When Fe on Si's site in 3C-SiC [F-43m] (3C polytype, charge +2, spin 1, about Td symmetry, nucleus: Si with 4 C at 1.88 to 1.89 Å, 4.37 Å from the atom with the most spin, mean of 6 alike) is calculated with DFT-HSE06 (remark: may be spin-contaminated; the isotropic part lacks core polarization), the A_iso(²⁹Si) is -0.77 MHz and the axial component b of the ²⁹Si hyperfine tensor (A∥ = a + 2b) is -0.25 MHz.